First-principles data

Crystal	Space group	System	Method	Remark	Result
Y2ScZr3N6	C2/m	neutral Zr-on-Y antisite, 36-atom cell, from the pure elements	PBEsol	-	defect formation energy -0.1 eV
ordered Ge₂.₅Si₁.₅C₃	Cm	point defect Sb_Ge (site 4 of 5), 1 in 15	r²SCAN	-	density of states within about 0.4 eV of the Fermi level 0.138 states/eV per atom
Ce₂N₂Se	P3̄m1	(112̄0) slab, 3.9 Å film	r²SCAN+SOC	doubtful: it includes the strain energy of another functional's geometry	surface energy 1.0 J/m2
CrIr₆Ti	P4/mmm	neutral point defect V_Cr, 32-atom cell, from the pure elements	r²SCAN	-	defect formation energy 3.0 eV
delafossite CuLaO₂	-	point defect Te_Cu, 12.5% Te	PBEsol	doubtful	net spin moment of the cell 0.123 μB; largest spin moment on one atom 0.021 μB
Be₃GeLi₆Si₂	Imm2	-	OFR2	-	energy of formation -0.2 eV/atom
BaGa₂Ir	R3̄m	(112̄0) slab, 8.6 Å film	PBEsol	-	surface energy 1.1 J/m2
Ni₂Si₂Zr	I4/mmm	point defect Mn_Ni, 1 in 10	HSE06	-	density of states within about 0.4 eV of the Fermi level 0.366 states/eV per atom
FeO₆RuSr	P312	(112̄0) slab, 10.1 Å film	PBEsol	doubtful: the cell isn't fully relaxed	net moment 0.2 μB/atom
Cu3Si	Pm-3m	(111) surface, 6.2 Å film	HSE06	doubtful: it includes the strain energy of another functional's geometry	surface energy 1.0 J/m2
Ga₂La₃Rh₄	C2/m	(010) slab, 8.4 Å film	PBEsol	-	density of states within about 0.2 eV of the Fermi level 0.720 states/eV per atom
Sc3Pt3CuGe2	P-62m	-	HISS	-	density of states within about 0.2 eV of the Fermi level 0.324 states/eV per atom